B2GP-PLYP-D3(BJ)//ωB97X-D3(BJ) run on electron ionization of gaseous Mg(CF₃)Cl with neutral loss of MgCl to leave CF₃⁺ and 2 free electrons (remark: not checked against measurements) finished: thermochemical threshold Eth(0 K) = 11.76 eV
B2GP-PLYP-D3(BJ)//ωB97X-D3(BJ) run on the gas-phase dissociative electron attachment e⁻ + ZrFCl3 → ZrCl3⁻ + F (remark: not checked against measurements; a ground state's spin is unsure; spin-contaminated) finished: thermochemical threshold Eth(0 K) = 5.20 eV
ωB97M-V//ωB97X-D3(BJ) run on gas-phase dissociative electron attachment e⁻ + SiEt(OMe) → Si(OMe)⁻ + C2H5 (remark: not checked against measurements) finished: thermochemical threshold Eth(0 K) = 2.65 eV
r2SCAN-D4//ωB97X-D3(BJ) run on gas-phase dissociative electron attachment e⁻ + NEt3 → CH3CH2N(CH2CH2)CH2CH3⁻ + H, parent molecule: triethylamine (remark: not checked against measurements) finished: thermochemical threshold Eth(0 K) = 3.89 eV
PBE0-D3(BJ)//ωB97X-D3(BJ) run on gas-phase EI fragmentation pathway Si(CF₃)Cl₃ + e⁻ → Si(CF₃)Cl₂ + Cl⁺ + 2e⁻ (remark: not checked against measurements) finished: thermochemical threshold Eth(0 K) = 17.59 eV
ωB97M-V//ωB97X-D3(BJ) run on gas-phase dissociative ionization e⁻ + SiH(OMe) → SiH + OCH3⁺ (rearranged) + 2 e⁻ (remark: not checked against measurements) finished: thermochemical threshold Eth(0 K) = 11.84 eV
r2SCAN-D4//ωB97X-D3(BJ) run on gas-phase dissociative electron attachment e⁻ + As(NMe2)2 → As(NMe2) + NMe2⁻ (remark: not checked against measurements; a ground state's spin is unsure) finished: thermochemical threshold Eth(0 K) = 1.76 eV
r2SCAN-D4//ωB97X-D3(BJ) run on gas-phase dissociative ionization e⁻ + AlHMe2 → AlHMe + CH3⁺ + 2 e⁻ (remark: not checked against measurements) finished: thermochemical threshold Eth(0 K) = 13.40 eV
ωB97M-V//ωB97X-D3(BJ) run on the gas-phase dissociative ionization e⁻ + SbOCl2 → SbOCl + Cl⁺ + 2 e⁻ (remark: not checked against measurements; unsure, as CCSD(T) disagrees) finished: thermochemical threshold Eth(0 K) = 14.81 eV
ωB97M-V//ωB97X-D3(BJ) run on electron ionization of gaseous Se(SiH₃)Cl with neutral loss of SeCl to leave SiH₃⁺ and 2 free electrons (remark: not checked against measurements) finished: thermochemical threshold Eth(0 K) = 10.97 eV
ωB97M-V//ωB97X-D3(BJ) run on the gas-phase ion-pair formation e⁻ + SnOCl → SnO⁺ + Cl⁻ + e⁻ (remark: not checked against measurements) finished: thermochemical threshold Eth(0 K) = 7.87 eV
B2GP-PLYP-D3(BJ)//ωB97X-D3(BJ) run on gas-phase dissociative ionization e⁻ + CF3C≡CH → CF3 + C2H⁺ + 2 e⁻, parent molecule: 3,3,3-trifluoropropyne (remark: this method's mean absolute error is over its lab check's limit) finished: thermochemical threshold Eth(0 K) = 16.88 eV